Calculated properties

A Sc_Hf-Li_i pair in monoclinic hafnium dioxide [No. 14] (charge +1, spin 1/2, about C1 symmetry, nucleus: O with 1 Li at 2.14 Å, 1 Sc at 2.19 Å and 2 Hf at 2.21 to 2.27 Å, with the most spin) was studied in PBEsol on HSE06 geometries, where its isotropic ¹⁷O hyperfine constant A_iso equals -18.3 MHz, its ¹⁷O anisotropic hfi parameter (A∥ − a)/2 equals -69.6 MHz, its ¹⁷O NQCC equals -7.23 MHz and its N↑ − N↓ in the atom's Voronoi cell equals 0.473 electrons. Os_Zr in monoclinic zirconium oxide (charge +3, spin 1/2, about C1 symmetry, nucleus: O with 1 Os at 1.96 Å and 2 Zr at 2.16 to 2.17 Å, 1.96 Å from the atom with the most spin) was studied in PBEsol on HSE06 geometries, where its isotropic ¹⁷O hyperfine constant A_iso equals -0.98 MHz, its ¹⁷O anisotropic hfi parameter (A∥ − a)/2 equals -4.94 MHz, its ¹⁷O NQCC equals -5.96 MHz and its N↑ − N↓ in the atom's Voronoi cell equals 0.027 electrons. Within DD-PBE0 on HSE06 geometries, Ag_Al in α-aluminium oxide (charge -1, spin 1/2, about C1 symmetry, nucleus: O with 3 Al at 1.79 to 1.91 Å and 1 Ag at 2.08 Å, 2.08 Å from the atom with the most spin) is found to have an isotropic ¹⁷O hyperfine constant A_iso of -22.5 MHz, a ¹⁷O anisotropic hfi parameter (A∥ − a)/2 of -11.1 MHz, a ¹⁷O NQCC of 1.89 MHz and a N↑ − N↓ in the atom's Voronoi cell of 0.057 electrons. Within DD-PBE0 on HSE06 geometries, a C_O-La_Hf pair in HfZrO4 (hafnium zirconate) [No. 7] (polar orthorhombic phase, Hf and Zr in alternate (001) planes, charge 0, spin 1/2, on the O site with 2 Hf and 2 Zr at a mean 2.19 Å, about C1 symmetry, nucleus: O with 2 Hf at 2.02 to 2.23 Å and 1 Zr at 2.14 Å, 2.83 Å from the atom with the most spin) (remark: this charge is never the stable one) is found to have an isotropic ¹⁷O hyperfine constant A_iso of -6.78 MHz, a ¹⁷O anisotropic hfi parameter (A∥ − a)/2 of -3.48 MHz, a ¹⁷O NQCC of 1.76 MHz and a N↑ − N↓ in the atom's Voronoi cell of 0.026 electrons.